monoclinic Mo<sub>8</sub>BiLa<sub>15</sub>O<sub>48</sub> (space group No. 8) by HSE → calculated E<sub>g</sub> (with SOC) 4.62 eV, mass density 5.48 g/cm³, energy above the convex hull of competing phases 61 meV per atom
monoclinic Al<sub>2</sub>GaN<sub>3</sub> (space group No. 8) by the study of doping limits (r2SCAN, against HSE06's band edges) → E<sub>CBM</sub> − E<sub>pin</sub> for n-type doping -0.17 eV, p-type pinning level E<sub>pin</sub> − E<sub>VBM</sub> 0.42 eV, higher of the two doping limits, each measured into the gap from its band edge 0.42 eV